DFT results

According to HSE06, a gallium dangling bond back-bonded to three nitrogen atoms near the interface of SiO$_{2}$ on polar Al$_{0.25}$Ga$_{0.75}$N faces (0.6 Å into the Al0.25Ga0.75N from interface 1, the metal face, (0001), of Al0.25Ga0.75N against SiO2, total charge 0, reaction: among the atoms of Ga-H + HCl, a step that breaks Ga-O, Ga-H and Cl-H and forms Al-Cl and H-H) (remark: one path at one site in one model; a more direct path may be much lower; an end point may not be fully relaxed; may include a change elsewhere in the stack; more than one step, with one saddle converged; not checked against measurements) has an energy of the transition state relative to the neutral passivated site alone and HCl in the gas of 1.09 eV.